{"formula": "Bi₂Sb₂Se₃S₃", "sg": "Cm", "xc": "PBE+D3(BJ)", "volumetric mass density [g/cm³]": 6.393, "mean nearest-neighbour distance [angstrom]": 2.798, "lattice parameter a [angstrom]": 18.66, "unit cell dimension b [angstrom]": 4.013, "unit cell dimension c [angstrom]": 6.952, "β (conventional cell) [deg]": 97.15}
{"formula": "MoPt₂", "sg": "Immm", "xc": "DFT (PBE)", "E_f [eV/atom]": -0.4}
{"formula": "Ni₂GeSi", "sg": "P2₁", "xc": "DFT (PBEsol)", "E_f [eV/atom]": -0.4}
{"formula": "GaAlN2", "sg": "R3m", "case": "(11-20) surface, 9.4 Å film", "xc": "r2SCAN meta-GGA", "E_vac − E_CBM [eV]": 3.4}